First-principles data

Q: What does LDA give for SnZrS₂Se₂ in P2/m, monoclinic (remark: doubtful: it includes the strain energy of another functional's geometry)?
A: The formation energy is -0.89 eV per atom.

Q: What does PBE give for Zr₃Si₃N₈ in C2, monoclinic?
A: The directionally averaged hole effective mass (harmonic mean) is 1.474 m0.

Q: What does PBEsol give for cubic WO₃ (-4.5% strain along the [001] axis, no transverse cell relaxation) (remark: doubtful)?
A: The electron band mass is 0.23 m0.
When unstrained WO3 (P21/c) is measured, the electron mass is 0.9 m_e (298 K, approximate value).

Q: What does HSE06@PBE give for SnSi₃O₈ in C2, monoclinic (ε_[001] = +1%, uniaxial)?
A: The computed band gap is 5.50 eV.

Q: What does PBE+D3(BJ) give for SbNbTe₄ in P6̄m2, hexagonal (ε_[11̄00] = -1.2%, uniaxial)?
A: The mean lateral strain ε_lat is 0.316 %.

Q: What does PBEsol give for Hf3NbO8 in Amm2 (remark: doubtful)?
A: The density of states within about 0.4 eV of the Fermi energy is 0.301 states/eV per atom.

Task: estimate the PBE result for an atomically thin sheet of W₂MoS₃Se₃.
Answer: unit cell dimension a 3.255 Å, b 16.88 Å, nearest-neighbor distance averaged over all atoms 2.455 Å and thickness d from the bottommost to the topmost atom 3.438 Å

Task: estimate the MS2 result for GeNbCSn in Pmm2 (at 4.5 GPa).
Answer: computed band gap 0.00 eV

Q: What does SevenNet-l3i5 (machine-learned potential) give for MgMnCo₂Ag₂ in P2₁/m, monoclinic (remark: without LO-TO splitting)?
A: The highest Γ-point phonon frequency is 299 1/cm.

Q: What does PET-OMAD-S (machine-learned potential) give for klockmannite CuSe in P6₃/mmc, hexagonal (ε_[0001] = -1%, uniaxial)?
A: The energy difference ΔE with respect to the unstrained lattice is 0.692 meV per atom and the σ (uniaxial, tension positive) is -1.204 GPa.

Q: What does MACE-MPA-0 (machine-learned potential) give for AuSbSSe in R3m, rhombohedral?
A: The modulus of rigidity (Hill average) is 5.52 GPa, the Young's modulus E in the Hill approximation is 15.81 GPa, the elastic stiffness constant C11 is 36.68 GPa, the elastic stiffness constant C12 is 27.34 GPa, the elastic stiffness constant C13 is 38.98 GPa and the elastic stiffness constant C33 is 123.4 GPa.

Task: estimate the PBE result for an atomically thin sheet of BiSbSTe₂.
Answer: formation energy -0.18 eV per atom